DFT results

compound  space group  case  theory  remark  result
BaAgO2  P4/mmm  -  HSE06  -  calculated energy gap between occupied and unoccupied states 0.000 eV
WFePt2  P4/mmm  -  PBEsol  -  vL (polycrystal) 4.982 km/s; transverse sound velocity vt of the polycrystalline aggregate 2.774 km/s; Debye temperature derived from elastic moduli 379.1 K
(100)-oriented Mg1 Pd2 Pt5 surface  I4/mmm  3.9 Å film  HSE12  doubtful: it includes the strain energy of another functional's geometry  surface energy 1.94 J/m²
Ge2 Ru2 Yb1  I4/mmm  neutral vacant ytterbium site (Va_Yb), 25-atom cell  HSE06  -  density of electronic states g(E) within roughly 0.4 eV on either side of the Fermi level 0.641 states/eV per atom